First-principles data

Within r2SCAN+rVV10, a short-circuited Ti(0001)/wurtzite Al0.86Sc0.14N(0001)/Ti(0001) capacitor (8 cation planes thick, ordered alloy with zigzag chains of the rarer cation, hcp Ti strained to fit the film, single domain, at the interface that the polarization points away from) (remark: not checked against measurements; an interface reacted) is found to have an areal density of contacts from the film's N to the electrode's Ti of 41.1 per nm², a shortest length of contacts from the film's N to the electrode's Ti of 2.00 Å, a mean length of contacts from the film's N to the electrode's Ti of 2.15 Å, an areal density of contacts from the film's Al to the electrode's Ti of 32.9 per nm², a shortest length of contacts from the film's Al to the electrode's Ti of 2.56 Å and a mean length of contacts from the film's Al to the electrode's Ti of 2.89 Å.